Calculated properties

Pt<sub>2</sub>La<sub>2</sub>Ca<sub>3</sub> in C2/m, no. 12 by r²SCAN (remark: metallic, and in good metals electrons carry most of the heat) -> ratio of bulk modulus to shear modulus 2.46, longitudinal acoustic velocity 2.85 km s⁻¹, shear wave velocity 1.46 km s⁻¹, Debye sound velocity v<sub>D</sub> 1.64 km s⁻¹, Debye temp. 155 K, minimum lattice thermal conductivity 0.33 W/(m K)
Ti2MnRh3 in Cmmm by r²SCAN (remark: metallic, and in good metals electrons carry most of the heat) -> ratio of bulk modulus to shear modulus 3.02, longitudinal acoustic velocity 5.67 km s⁻¹, shear wave velocity 2.72 km s⁻¹, Debye sound velocity v<sub>D</sub> 3.06 km s⁻¹, Debye temp. 373 K, minimum lattice thermal conductivity 1.0 W/(m K)
GaInZn<sub>2</sub>O<sub>5</sub> in P6<sub>3</sub>/mmc, no. 194 by r²SCAN -> ratio of bulk modulus to shear modulus 3.04, longitudinal acoustic velocity 6.32 km s⁻¹, shear wave velocity 3.02 km s⁻¹, Debye sound velocity v<sub>D</sub> 3.40 km s⁻¹, Debye temp. 445 K, minimum lattice thermal conductivity 1.3 W/(m K)
AlGaZr<sub>4</sub> in P4/mcc, no. 124 by r²SCAN (remark: metallic, and in good metals electrons carry most of the heat) -> ratio of bulk modulus to shear modulus 1.97, longitudinal acoustic velocity 5.43 km s⁻¹, shear wave velocity 2.99 km s⁻¹, Debye sound velocity v<sub>D</sub> 3.33 km s⁻¹, Debye temp. 361 K, minimum lattice thermal conductivity 0.84 W/(m K)
NbV2Rh in Ama2 by r²SCAN (remark: metallic, and in good metals electrons carry most of the heat) -> ratio of bulk modulus to shear modulus 2.18, longitudinal acoustic velocity 6.52 km s⁻¹, shear wave velocity 3.48 km s⁻¹, Debye sound velocity v<sub>D</sub> 3.89 km s⁻¹, Debye temp. 473 K, minimum lattice thermal conductivity 1.3 W/(m K)
FeVTa<sub>6</sub> in I4/mmm, no. 139 by r²SCAN (remark: metallic, and in good metals electrons carry most of the heat) -> ratio of bulk modulus to shear modulus 2.83, longitudinal acoustic velocity 4.29 km s⁻¹, shear wave velocity 2.10 km s⁻¹, Debye sound velocity v<sub>D</sub> 2.36 km s⁻¹, Debye temp. 275 K, minimum lattice thermal conductivity 0.73 W/(m K)
Yb-124 (Cu<sub>4</sub>YbBa<sub>2</sub>O<sub>8</sub>) by r²SCAN -> ratio of bulk modulus to shear modulus 2.36, longitudinal acoustic velocity 5.15 km s⁻¹, shear wave velocity 2.68 km s⁻¹, Debye sound velocity v<sub>D</sub> 3.00 km s⁻¹, Debye temp. 377 K, minimum lattice thermal conductivity 1.0 W/(m K)
triclinic NaYP2S6 in P-1 by r²SCAN -> ratio of bulk modulus to shear modulus 1.76, longitudinal acoustic velocity 4.37 km s⁻¹, shear wave velocity 2.49 km s⁻¹, Debye sound velocity v<sub>D</sub> 2.76 km s⁻¹, Debye temp. 291 K, minimum lattice thermal conductivity 0.65 W/(m K)
C<sub>9</sub>H<sub>3</sub>F<sub>5</sub>O<sub>2</sub> in P-1, no. 2 by r²SCAN+rVV10 -> ratio of bulk modulus to shear modulus 2.37, longitudinal acoustic velocity 3.31 km s⁻¹, shear wave velocity 1.72 km s⁻¹, Debye sound velocity v<sub>D</sub> 1.92 km s⁻¹, Debye temp. 263 K, minimum lattice thermal conductivity 0.79 W/(m K)
Mn2Sc2O7 in Fd-3m by r²SCAN+U -> ratio of bulk modulus to shear modulus 1.70, longitudinal acoustic velocity 9.25 km s⁻¹, shear wave velocity 5.31 km s⁻¹, Debye sound velocity v<sub>D</sub> 5.90 km s⁻¹, Debye temp. 814 K, minimum lattice thermal conductivity 2.4 W/(m K)
Ni<sub>7</sub>Sr<sub>9</sub>O<sub>21</sub> in R-3c, no. 167 by r²SCAN+U -> ratio of bulk modulus to shear modulus 1.91, longitudinal acoustic velocity 6.01 km s⁻¹, shear wave velocity 3.34 km s⁻¹, Debye sound velocity v<sub>D</sub> 3.72 km s⁻¹, Debye temp. 477 K, minimum lattice thermal conductivity 1.3 W/(m K)
InCuSrTe<sub>3</sub> in P2<sub>1</sub>/m, no. 11 by r²SCAN+rVV10 -> ratio of bulk modulus to shear modulus 1.87, longitudinal acoustic velocity 3.36 km s⁻¹, shear wave velocity 1.88 km s⁻¹, Debye sound velocity v<sub>D</sub> 2.09 km s⁻¹, Debye temp. 201 K, minimum lattice thermal conductivity 0.41 W/(m K)
Nb<sub>7</sub>Ta<sub>5</sub> in Cmmm, no. 65 by r²SCAN (remark: metallic, and in good metals electrons carry most of the heat) -> ratio of bulk modulus to shear modulus 4.44, longitudinal acoustic velocity 4.51 km s⁻¹, shear wave velocity 1.88 km s⁻¹, Debye sound velocity v<sub>D</sub> 2.12 km s⁻¹, Debye temp. 241 K, minimum lattice thermal conductivity 0.67 W/(m K)
AlMg<sub>2</sub>AgSe<sub>4</sub> in I-42m, no. 121 by r²SCAN+rVV10 -> ratio of bulk modulus to shear modulus 3.23, longitudinal acoustic velocity 4.36 km s⁻¹, shear wave velocity 2.04 km s⁻¹, Debye sound velocity v<sub>D</sub> 2.30 km s⁻¹, Debye temp. 234 K, minimum lattice thermal conductivity 0.55 W/(m K)
Al<sub>3</sub>La<sub>5</sub> in I4/mcm, no. 140 by r²SCAN (remark: metallic, and in good metals electrons carry most of the heat) -> ratio of bulk modulus to shear modulus 2.23, longitudinal acoustic velocity 3.44 km s⁻¹, shear wave velocity 1.82 km s⁻¹, Debye sound velocity v<sub>D</sub> 2.04 km s⁻¹, Debye temp. 194 K, minimum lattice thermal conductivity 0.40 W/(m K)
Ba2YO3F in P4/nmm by r²SCAN -> ratio of bulk modulus to shear modulus 2.27, longitudinal acoustic velocity 4.91 km s⁻¹, shear wave velocity 2.58 km s⁻¹, Debye sound velocity v<sub>D</sub> 2.89 km s⁻¹, Debye temp. 325 K, minimum lattice thermal conductivity 0.80 W/(m K)
La5YN6 in C2/m by r²SCAN -> ratio of bulk modulus to shear modulus 1.78, longitudinal acoustic velocity 5.94 km s⁻¹, shear wave velocity 3.37 km s⁻¹, Debye sound velocity v<sub>D</sub> 3.74 km s⁻¹, Debye temp. 425 K, minimum lattice thermal conductivity 1.0 W/(m K)
Sr<sub>2</sub>Si<sub>2</sub>Se<sub>5</sub> in P2<sub>1</sub>/c, no. 14 by r²SCAN+rVV10 -> ratio of bulk modulus to shear modulus 1.69, longitudinal acoustic velocity 3.87 km s⁻¹, shear wave velocity 2.22 km s⁻¹, Debye sound velocity v<sub>D</sub> 2.47 km s⁻¹, Debye temp. 249 K, minimum lattice thermal conductivity 0.53 W/(m K)
In<sub>3</sub>Si<sub>23</sub> in Pm-3n, no. 223 by r²SCAN (remark: metallic, and in good metals electrons carry most of the heat) -> ratio of bulk modulus to shear modulus 1.67, longitudinal acoustic velocity 7.09 km s⁻¹, shear wave velocity 4.09 km s⁻¹, Debye sound velocity v<sub>D</sub> 4.54 km s⁻¹, Debye temp. 495 K, minimum lattice thermal conductivity 1.1 W/(m K)
Au<sub>2</sub>Mg in I4/mmm, no. 139 by r²SCAN (remark: metallic, and in good metals electrons carry most of the heat) -> ratio of bulk modulus to shear modulus 4.87, longitudinal acoustic velocity 3.23 km s⁻¹, shear wave velocity 1.29 km s⁻¹, Debye sound velocity v<sub>D</sub> 1.47 km s⁻¹, Debye temp. 168 K, minimum lattice thermal conductivity 0.48 W/(m K)
SnInNb<sub>6</sub> in Amm2, no. 38 by r²SCAN (remark: metallic, and in good metals electrons carry most of the heat) -> ratio of bulk modulus to shear modulus 2.57, longitudinal acoustic velocity 5.27 km s⁻¹, shear wave velocity 2.67 km s⁻¹, Debye sound velocity v<sub>D</sub> 2.99 km s⁻¹, Debye temp. 335 K, minimum lattice thermal conductivity 0.84 W/(m K)
Sr2AgBiO6 in P21/c by r²SCAN -> ratio of bulk modulus to shear modulus 2.93, longitudinal acoustic velocity 4.39 km s⁻¹, shear wave velocity 2.12 km s⁻¹, Debye sound velocity v<sub>D</sub> 2.39 km s⁻¹, Debye temp. 288 K, minimum lattice thermal conductivity 0.79 W/(m K)
iron trialuminide in Cmcm, no. 63 by r²SCAN (remark: metallic, and in good metals electrons carry most of the heat) -> ratio of bulk modulus to shear modulus 1.46, longitudinal acoustic velocity 7.45 km s⁻¹, shear wave velocity 4.46 km s⁻¹, Debye sound velocity v<sub>D</sub> 4.94 km s⁻¹, Debye temp. 609 K, minimum lattice thermal conductivity 1.6 W/(m K)
Ti<sub>4</sub>Ba<sub>2</sub>O<sub>9</sub>F<sub>2</sub> in C2/m, no. 12 by r²SCAN -> ratio of bulk modulus to shear modulus 1.98, longitudinal acoustic velocity 6.76 km s⁻¹, shear wave velocity 3.71 km s⁻¹, Debye sound velocity v<sub>D</sub> 4.14 km s⁻¹, Debye temp. 528 K, minimum lattice thermal conductivity 1.4 W/(m K)